{"formula": "single O vacancy in the near-interface region of an amorphous Al2O3/(-201)-oriented β-Ga2O3 structure", "case": "site with 3 Ga nearest neighbours, 3.3 Å into β-Ga2O3 from interface 1", "xc": "hybrid DFT (HSE06)", "remark": "one site in one model; a metastable level; this method missed its lab check", "vertical level above valence band of β-Ga2O3 (charge +1 to +2) [eV]": 1.31, "relaxation energy after the vertical transition from charge +1 to +2 [eV]": 1.95, "ΔQ (+2/+1) [amu^½ Å]": 10.2}